{"formula": "HfO2(-111) (monoclinic, hydroxylated, 2.3 terminal OH nm⁻² + 2.3 bridging OH nm⁻²)", "case": "C atom (in a molecule with no bond to the surface; bonded to 2 H and 2 C; one of 2 alike) of intact adsorbed Ru(EtCp)2, areal coverage of 0.76 per square nanometer", "xc": "HSE06 ΔSCF on r2SCAN+rVV10 geometries", "remark": "its lab check passed, but had no case like this", "BE(C 1s) relative to E_vac of the surface prior to adsorption (single-line experimental calibration) [eV]": 290.22}
{"formula": "a regular O atom near the interface of HfO2 on Si(001)", "case": "0.3 Å into the amorphous HfO2 from interface 1, the upper (001) face of Si against HfO2, total charge +1, reaction: H in a bond of the channel → H on the interface's O", "xc": "HISS", "remark": "one path at one site in one model; more than one step, with one saddle converged; not checked against measurements", "forward reaction barrier [eV]": 2.08, "barrier height for the reverse reaction [eV]": 1.41}
{"formula": "cubic diamond (carbon)", "case": "substitutional manganese dopant, spin-polarized, total moment 2 μB at charge state +1 and 1 μB at charge state 0", "xc": "r2SCAN meta-GGA", "remark": "such values missed their lab check", "free-to-bound emission linewidth at 0 K (electron capture in charge state +1) [eV]": 0.19, "spectral width of the emission at T = 0 K (h⁺ capture, initial q = 0) [eV]": 0.18}
{"formula": "amorphous In-Ga oxide (In:Ga = 1:5)", "case": "14 non-hydroxyl O atoms (those within 4 Å of the defect) at interstitial H (charge -1; as a hydroxyl; nearest metals Ga at 2.6 Å, Ga at 2.6 Å, Ga at 2.7 Å, Ga at 2.8 Å and Ga at 3.0 Å)", "xc": "r2SCAN meta-GGA", "remark": "not checked against measurements; a learned potential made the glass; metals trap two of the electrons, and in HSE06 such forms are almost never as stable as charge +1; includes a lasting rearrangement of the glass; without the cell's charged background, about 0.2 eV higher per unit of positive charge", "mean initial-state ΔEB(O 1s) relative to the same atoms with no defect [eV]": -0.03}